Compound	Case	Theory	Remark	Energy relative to the start at s = 4.48 Å [meV per 5-atom cell]
α-In₂Se₃-type GaInSe₃ monolayer ordered Se-Ga-Se-In-Se upward	the polar form is the one with its fourfold metal below, uniform polarization reversal at fixed lattice, starting with the fourfold metal below and sixfold above, s is the path length over all atoms	r2SCAN+rVV10	not checked against measurements	460.9